DFT results

Compound; Symmetry; Case; Theory; Remark; Result
amorphous indium gallium zinc oxide with an atomic ratio of In:Ga:Zn = 2:3:1; -; O atom (bonded to 3 In and 1 Zn at 2.06 to 2.33 Å), defect-free, melt-quenched sample 4; r²SCAN; "such values missed their lab check; a learned potential made the glass"; "¹⁷O quadrupole coupling C_Q (eQV_zz/h) 2.61 MHz; electric field gradient asymmetry parameter 0.76"
monoclinic InGaZnO4 (indium gallium zinc oxide); No. 10; Rh replacing Ga (Rh_Ga), Ga and Zn ordered in rows, charge 0, spin 1, about Cs symmetry, nucleus: Ga with 5 O at 1.90 to 2.08 Å, 3.07 Å from the atom with the most spin; PBEsol on HSE06 geometries; the isotropic part lacks core polarization; "⁶⁹Ga isotropic hyperfine coupling -18.9 MHz; anisotropic part (A∥ − a_iso)/2 of the ⁶⁹Ga hyperfine interaction 0.43 MHz"
polar α-In2Se3-type monolayer Ga2Te3 covered with a monolayer of GaS; -; 2×2 overlayer on a (√3×√3)R30° polar substrate strained to fit, tetrahedral side up, substrate P↑ (toward GaS); HSE06 on r²SCAN+rVV10 geometries; not checked against measurements; computed electronic band gap 0.80 eV
the reaction N2O* → N2* + O* on Mo(110) precovered with 1.8 CH2CHCHCH2 per nm²; -; 1.12 nm² cell; rev-vdW-DF2; "this method missed its lab check on clean surfaces' barriers; the layer rearranges into a higher form than its reference, and a lower one may exist; an adsorbed state may be short-lived; it may split as it lands; the layer has a lower arrangement that the search missed; no saddle, as the path falls straight to the products; the top lies below the separated reactants or products"; top of the proposed energy profile, referenced to the adsorbed reactant -0.07 eV